Calculated properties

[r2SCAN on HSE06 geometries] wurtzite aluminium nitride (space group P6_3mc), defect pair of interstitial nitrogen and scandium incorporated on the aluminum sublattice, charge +2, spin 1/2, about Cs symmetry, nucleus: N with 3 Al at 1.86 to 1.91 Å and 1 Sc at 2.02 Å, 2.8 Å from the atom with the most spin, mean of 2 alike (remark: in a test radical the isotropic part was over 25% off the all-electron value): isotropic ¹⁴N hfcc = 2.05 MHz, axial part b of the ¹⁴N hyperfine interaction (A∥ = a_iso + 2b) = 1.15 MHz